1. TiBr3, sheet: WC largest on-site spin moment 0.745 μ_B
2. ordered MgZnSi0.5Ge0.5O4 (Imm2): SevenNet-l3i5 (machine-learned potential) bulk elastic modulus 171 GPa